## KNaS [P63/mmc, No. 194]
HSE06 results
remark: doubtful: two programs disagree under PBEsol
unit cell dimension c: 8.102 Å

## Sr5MgS6 [C2/m], -2.4% uniaxial strain along [010]
PET-OMat-S (machine-learned potential) results
volume per atom: 25.9 Å3/atom

## LaTa2Ir2 [I4/mmm, No. 139]
r2SCAN results
electronic DOS in a window of about ±0.2 eV centered on the Fermi energy: 0.624 states/eV per atom
unscreened plasma energy averaged over polarisation directions: 4.501 eV
ω_p (basal plane): 4.902 eV
c-axis Drude plasma frequency: 3.567 eV
direction-averaged ρλ: 12.76 10⁻¹⁶ Ω m²
basal-plane ρλ: 10.80 10⁻¹⁶ Ω m²

## AgZn2AlTe4 [I-42m, No. 121], under 1.5 GPa
LDA results
volume per atom: 27.6 Å3/atom

## AlGa2PAs2 [I-4m2, No. 119], +2% uniaxial deformation along [100]
PBEsol results
remark: without LO-TO splitting
maximum zone-center phonon frequency (no LO-TO splitting): 380 1/cm

## Sc2MoAl3 [R-3m]
r2SCAN results
a: 5.355 Å
unit cell dimension c: 13.08 Å
calculated density: 4.093 g/cm3
average nearest-neighbor distance: 2.809 Å

## CdGe2SeTe2 [P3m1]
SCAN+rVV10 results
volume per atom: 25.3 Å3/atom

## TiCoAl2 [P4/mmm, No. 123]
HSE06 results
remark: doubtful: it includes the strain energy of another functional's geometry
formation energy from the elements: -0.42 eV atom⁻¹